Calculated properties

Task: estimate the PBEsol result for orthorhombic CuPdCa in Imma, No. 74.
Answer: cell parameter a 5.080 angstrom, unit-cell parameter b 5.508 angstrom, unit-cell parameter c 7.402 angstrom, mass density 6.735 g/cm^3 and mean nearest-neighbor separation 2.734 angstrom

Q: What does r2SCAN+D3(BJ) give for Ga8Se5S3 in P3m1 (-1% biaxial strain in the (0001) plane)?
A: The cell parameter a is 3.652 angstrom, the mass density is 4.736 g/cm^3, the mean nearest-neighbor separation is 2.398 angstrom, the minimum first-shell coordination distance d$_{min}$ of S is 2.348 angstrom and the longest center-to-vertex distance in the S coordination polyhedron is 2.349 angstrom.

Q: What does r2SCAN give for hexagonal GaW$_{3}$C$_{2}$ in P6$_{3}$/mmc, No. 194 ((0001)-plane biaxial strain: -0.8%)?
A: The cell parameter a is 3.041 angstrom, the unit-cell parameter c is 18.42 angstrom, the mass density is 14.53 g/cm^3, the mean nearest-neighbor separation is 2.229 angstrom, the minimum first-shell coordination distance d$_{min}$ of Ga is 2.772 angstrom and the longest center-to-vertex distance in the Ga coordination polyhedron is 3.041 angstrom.

Task: estimate the r2SCAN result for AgCO3 in R-3c.
Answer: cell parameter a 4.964 angstrom, unit-cell parameter c 16.03 angstrom, mass density 4.891 g/cm^3, mean nearest-neighbor separation 1.489 angstrom, minimum first-shell coordination distance d$_{min}$ of Ag 2.294 angstrom and longest center-to-vertex distance in the Ag coordination polyhedron 2.294 angstrom

Q: What does PBEsol give for BiSb3Te6 in C2/c?
A: The cell parameter a is 7.542 angstrom, the unit-cell parameter b is 22.41 angstrom, the unit-cell parameter c is 7.790 angstrom, the mass density is 7.152 g/cm^3, the mean nearest-neighbor separation is 3.079 angstrom and the angle β between the conventional lattice vectors a and c is 109.0 deg.

Task: estimate the HSE06 result for Na3GaI4 in I4/mmm.
Answer: cell parameter a 6.541 angstrom, unit-cell parameter c 13.09 angstrom, mass density 3.833 g/cm^3, mean nearest-neighbor separation 3.250 angstrom, minimum first-shell coordination distance d$_{min}$ of Na 3.217 angstrom and longest center-to-vertex distance in the Na coordination polyhedron 3.272 angstrom

Task: estimate the r2SCAN result for rhombohedral SnPb$_{3}$MgTe$_{5}$ in R3m, No. 160 (R3m ordering, 29% unlike pairs).
Answer: cell parameter a 4.511 angstrom, unit-cell parameter c 55.59 angstrom, mass density 7.133 g/cm^3 and mean nearest-neighbor separation 3.164 angstrom

In the lab, MnB2 (P6/mmm) shows a = 3.009, c = 3.037 Å (hexagonal) and a density of 5.37 g/cm³ (X-ray density).
Q: What does r2SCAN give for AlB2-type MnB$_{2}$?
A: The cell parameter a is 3.005 angstrom, the unit-cell parameter c is 3.020 angstrom, the mass density is 5.381 g/cm^3, the mean nearest-neighbor separation is 1.923 angstrom, the minimum first-shell coordination distance d$_{min}$ of Mn is 2.300 angstrom and the longest center-to-vertex distance in the Mn coordination polyhedron is 2.300 angstrom.